Calculated properties

Task: estimate the DFT-HSE06 result for the iron–lithium complex (Fe_{Ga}–Li_{Ga}) in wurtzite gallium nitride [P63mc, hexagonal] (charge 0, spin 5/2, about C1 symmetry, nucleus: Ga with 4 N at 1.93 to 1.95 Å, 4.51 Å from the atom with the most spin) (remark: the ground state is unsure; may be spin-contaminated; the isotropic part lacks core polarization).
Answer: isotropic ⁶⁹Ga hyperfine coupling a -21.0 MHz and axial ⁶⁹Ga hyperfine coupling b (A∥ = a + 2b) 0.27 MHz

Task: estimate the DD-PBE0 on HSE06 geometries result for the calcium–vacancy complex (Ca_{Ga}–V_{O}) in beta-gallium oxide (charge +2, spin 1/2, on the Ga site with 4 O at a mean 1.84 Å and the O site with 3 Ga at a mean 1.91 Å, about C1 symmetry, nucleus: Ga with 4 O at 1.83 to 1.86 Å, 3.36 Å from the atom with the most spin) (remark: the isotropic part lacks core polarization).
Answer: isotropic ⁶⁹Ga hyperfine coupling a -13.6 MHz and axial ⁶⁹Ga hyperfine coupling b (A∥ = a + 2b) 0.50 MHz